{"compound": "Nb₂VMo", "space_group": "Fm3̄m, No. 225", "system": "(110) face, 6.7 Å film", "method": "r²SCAN", "density of states within about 0.2 eV of the Fermi level [states/eV per atom]": 1.234}